First-principles data

## Ge(110):H (one H per top Ge atom) after 4.4 nm⁻² of the H is displaced by Br, removal of one surface atom as GeBr4(g), 1.36 nm² cell
r2SCAN+rVV10 results
remark: not checked against measurements; an upper bound
removal energy (at the easiest site found, with any ligands taken from the surface): 5.80 eV

## I-covered ZrN(100) at a coverage of 4.8 I atoms/nm², starting from the clean surface, removal of one surface atom as ZrI4(g), 0.84 nm² cell
rev-vdW-DF2//r2SCAN+rVV10 results
remark: not checked against measurements; an upper bound
removal energy (at the easiest site found, with any ligands taken from the surface): 6.70 eV

## hydroxylated α-Al2O3(1-102), with 4.1 terminal OH and 4.1 bridging OH per nm², after adsorbing 4.9 HCl per nm², removal of one surface atom as H2O(g), 1.22 nm² cell
r2SCAN+rVV10 results
remark: not checked against measurements; an upper bound; the starting surface has a lower form
removal energy (at the easiest site found, with any ligands taken from the surface): 1.17 eV

## initially bare 4H-SiC(11$\bar{2}$0) after adsorption of 3.7 O per nm², removal of one surface atom as CO2(g), 1.07 nm² cell
r2SCAN+rVV10 results
remark: not checked against measurements; a lower structure may exist; a rebuilt layer, which a real surface needn't reach; an upper bound
removal energy (at the easiest site found, with any ligands taken from the surface): 8.40 eV